Simulation summary

HSE06 predicts that Ga on Al's site next to Li on Al's site in wurtzite AlN (P63mc) (charge -1, spin 1/2, about Cs symmetry, nucleus: N with 4 Al at 1.89 to 1.91 Å, 2.88 Å from the atom with the most spin, mean of 2 alike) has an isotropic ¹⁴N hfcc of 3.88 MHz, an axial part b of the ¹⁴N hyperfine interaction (A∥ = a_iso + 2b) of 2.44 MHz, a CQ(¹⁴N) of 0.18 MHz, a η of 0.62, a N↑ − N↓ in the atom's Voronoi cell of 0.042 electrons and a spin-up minus spin-down s occupation in the atom's PAW sphere of 0.002 electrons.
PBEsol on HSE06 geometries gives a Si dangling bond (backed by three Si) (charge -1; 0.5 Å into the Si0.75Ge0.25 from the interface; nearest its centre are Si at 0.0 Å, Si at 2.4 Å and Si at 2.4 Å) in a stack of SiO2 on Si0.75Ge0.25(001) strained to Si (remark: atoms' shifts narrowly missed their lab check; one small model of the interface; the alloy is an ordered stand-in) a defect-induced initial-state O 1s core-level shift for one atom 4.1 Å from the defect center of -0.31 eV.
TASK on r²SCAN geometries predicts that α-Ga2O3 (R-3c) with Sn on 6.25% of the Ga sites (2.6×10²¹ cm⁻³) (periodic array of neutral dopants, at the undoped r2SCAN lattice, no spin-orbit coupling) (remark: the same calculation in HSE06 missed its lab check) has a calculated band gap change of the undoped host at the same electron concentration in a jellium background of -0.072 eV, an electron optical effective mass (undoped host, same electron concentration, jellium background) of 0.537 m_0 and an unscreened plasma frequency of the undoped host with the same number of electrons in a jellium background of 2.58 eV.
r²SCAN on HSE06 geometries predicts that Ag on C's site in C (Fd-3m) (charge +2, spin 1/2, about C3v symmetry, nucleus: C with 4 C at 1.49 to 1.56 Å and 1 Ag at 2.53 Å, 1.49 Å from the atom with the most spin, mean of 3 alike) (remark: in a test radical the isotropic part was over 25% off the all-electron value) has an A_iso(¹³C) of -19.5 MHz and an axial component b of the carbon-13 hyperfine tensor (A∥ = a + 2b) of 1.69 MHz.